According to HSE06 at r²SCAN's lattice, magnesium incorporated on the silicon sublattice neighboring the fluorine interstitial in 4H-silicon carbide (4H, q = 0, Cs symmetry) has a d(F–C) at the defect of 1.433 Å and a d(Mg–F) at the defect of 1.784 Å.